{"formula": "rhombohedral In₂Ga₄AlP₇", "sg": "R3m", "case": "pressurized to 4.5 GPa", "xc": "TASK", "calculated band gap [eV]": 2.04}
{"formula": "monoclinic Ge₆SnSi₃C₆", "sg": "Pm", "case": "+2% biaxial strain parallel to (001), zero out-of-plane strain", "xc": "r2SCAN0", "calculated band gap [eV]": 1.52}
{"formula": "hexagonal Y₃RuPb₃Ge₂", "sg": "P-62m", "case": "with the lattice vectors of Y₃RuGa₃Ge₂", "xc": "DFT-r2SCAN", "calculated band gap [eV]": 0.00}
{"formula": "Hf3MoC3N", "sg": "Amm2", "xc": "DFT-HSE06", "calculated band gap [eV]": 0.00}